4H-SiC, B-on-C substitution neighboring a C vacancy, 4H polytype, charge 0, spin 1/2, on the quasi-cubic site of C and the quasi-cubic site of C, about C1 symmetry, nucleus: Si with 3 C at 1.85 to 1.91 Å, with the most spin; PBEsol on HSE06 geometries (remark: the isotropic part lacks core polarization); ²⁹Si a_iso -174 MHz; b(²⁹Si) (A∥ = a + 2b) -21.9 MHz
c-Si, Sn–vacancy pair, charge -1, spin 1/2, about C2h symmetry, nucleus: Si with 3 Si at 2.34 to 2.40 Å and 1 Sn at 2.84 Å, with the most spin, mean of 4 alike; hybrid DFT (HSE06) (remark: sensitive to the k-mesh; the isotropic part lacks core polarization); ²⁹Si a_iso -149 MHz; b(²⁹Si) (A∥ = a + 2b) -19.6 MHz
zinc blende SiGe, Si self-interstitial, an ordered alloy, charge -1, spin 1/2, about C1 symmetry, nucleus: Si with 4 Ge at 2.38 to 2.40 Å, 5.17 Å from the atom with the most spin, the higher in isotropic coupling's size of 2 such; hybrid DFT (HSE06) (remark: the state is in doubt; probably depends on the cell's size; the isotropic part lacks core polarization); ²⁹Si a_iso -41.5 MHz; b(²⁹Si) (A∥ = a + 2b) -0.52 MHz
sinoite (Si₂N₂O), oxygen–silicon divacancy, charge -1, spin 1/2, about C1 symmetry, nucleus: Si with 1 O at 1.63 Å and 3 N at 1.69 to 1.76 Å, 1.69 Å from the atom with the most spin; hybrid DFT (HSE06) (remark: the isotropic part lacks core polarization); ²⁹Si a_iso 32.2 MHz; b(²⁹Si) (A∥ = a + 2b) -2.30 MHz
beta-Si₃N₄, Pt at an interstitial site, charge -1, spin 1/2, about C3h symmetry, nucleus: Si with 4 N at 1.72 to 1.74 Å, 3.97 Å from the atom with the most spin, mean of 6 alike; hybrid DFT (HSE06) (remark: this charge is never the stable one; the isotropic part lacks core polarization); ²⁹Si a_iso 0.33 MHz; b(²⁹Si) (A∥ = a + 2b) -0.34 MHz
hafnon (HfSiO₄), O vacancy neighboring H at an interstitial site, charge -2, spin 1/2, about C1 symmetry, nucleus: Si with 4 O at 1.58 to 1.64 Å, 3.23 Å from the atom with the most spin; r2SCAN on HSE06 geometries (remark: the isotropic part lacks core polarization); ²⁹Si a_iso -13.9 MHz; b(²⁹Si) (A∥ = a + 2b) -1.03 MHz
low quartz (SiO₂), Nb-on-Si substitution, charge 0, spin 1/2, about C2 symmetry, nucleus: Si with 4 O at 1.61 Å, 3.22 Å from the atom with the most spin, mean of 2 alike; r2SCAN on HSE06 geometries (remark: the isotropic part lacks core polarization); ²⁹Si a_iso -3.72 MHz; b(²⁹Si) (A∥ = a + 2b) -0.79 MHz
zircon-type ZrSiO₄, Si vacancy, charge -1, spin 1/2, about C1 symmetry, nucleus: Si with 4 O at 1.62 to 1.63 Å, 2.94 Å from the atom with the most spin; hybrid DFT (HSE06) (remark: the state is in doubt; the isotropic part lacks core polarization); ²⁹Si a_iso -0.17 MHz; b(²⁹Si) (A∥ = a + 2b) -0.49 MHz
InGaZnO4 (P2/m), Si on Ga's site next to a vacancy of In, Ga and Zn ordered in rows, charge -1, spin 1/2, on the In site with 6 O at a mean 2.19 Å, about C1 symmetry, nucleus: Si with 4 O at 1.62 to 1.68 Å, part of the defect, 3.82 Å from the atom with the most spin; hybrid DFT (HSE06) (remark: the isotropic part lacks core polarization); ²⁹Si a_iso 0.20 MHz; b(²⁹Si) (A∥ = a + 2b) -0.27 MHz